When the (100) surface of PtNi3Al4 (Cmmm) (14.6 Å film) is calculated with GGA-PBEsol, the mean distance to the nearest neighbour is 2.472 Å, the distance between the film's outermost nuclei is 14.31 Å and the shortest distance between two atoms is 2.416 Å.

We ran GGA-PBE on a (11$\bar{2}$0) slab of WN (tungsten mononitride) (around 7 angstroms thick, outermost tungsten swapped out for molybdenum) and found that its mean distance to the nearest neighbour is 2.137 Å, its height between the outermost atoms is 5.573 Å and its distance from a replaced site to the nearest atom of the rest of the film is 2.117 Å.

We ran r2SCAN+D3(BJ) on a sheet of Ga4SeS3 (Cm) (1 layer) and found that its mean distance to the nearest neighbour is 2.348 Å, its height between the outermost atoms is 4.703 Å, its lattice constant a is 3.630 Å and its lattice constant b is 6.280 Å.

We ran GGA-PBE on B1 scandium monophosphide(001) (13.3 Å thin film) and found that its mean distance to the nearest neighbour is 2.621 Å, its distance between the film's outermost nuclei is 10.78 Å and its shortest distance between two atoms is 2.568 Å.